DFT results

| crystal | system | functional | remark | core-level Ru 3d5/2 binding-energy shift (relative to Ru bonded to 10 C in gaseous Ru(EtCp)2) [eV] | initial-state part of the Ru 3d5/2 shift (relative to Ru bonded to 10 C in gaseous Ru(EtCp)2) [eV] | final-state (screening) part of the Ru 3d5/2 shift (relative to Ru bonded to 10 C in gaseous Ru(EtCp)2) [eV] |
|---|---|---|---|---|---|---|
| amorphous HfO2 with 6.7 OH per nm² | Ru atom (in a molecule with no bond to the surface; bonded to 10 C) of intact adsorbed Ru(EtCp)2, coverage 0.84 per nm² | r²SCAN ΔSCF on r²SCAN+rVV10 geometries | not checked against measurements; one small patch, and a learned potential made the glass; less sure for a transition metal in a compound | -0.58 | 0.35 | -0.93 |